DFT results

Calculations on a gallium-on-aluminum substitution adjacent to interstitial nitrogen in 2H-aluminum nitride (charge +2, spin 1/2, about C1 symmetry, nucleus: N with 4 Al at 1.85 to 1.91 Å, 2.85 Å from the atom with the most spin) with HSE yield a ¹⁴N isotropic hyperfine coupling constant of 4.31 MHz, a ¹⁴N anisotropic hyperfine constant b (A∥ = a + 2b) of 1.45 MHz, a ¹⁴N nuclear quadrupole coupling constant of 0.32 MHz, a η of 0.38, a N↑ − N↓ in the atom's Voronoi cell of 0.024 electrons and a PAW-sphere s spin population of the atom of 0.002 electrons.
Calculations on a beryllium-on-boron substitution adjacent to a silicon-on-boron substitution in h-boron nitride (at the measured lattice, charge -1, spin 1/2, about C1 symmetry, nucleus: N with 2 B at 1.41 to 1.44 Å and 1 Si at 1.70 Å, 1.7 Å from the atom with the most spin) with PBEsol on HSE06 geometries (remark: this charge is never the stable one) yield a ¹⁴N isotropic hyperfine coupling constant of 18.1 MHz, a ¹⁴N anisotropic hyperfine constant b (A∥ = a + 2b) of 2.70 MHz, a ¹⁴N nuclear quadrupole coupling constant of -0.92 MHz and a N↑ − N↓ in the atom's Voronoi cell of 0.055 electrons.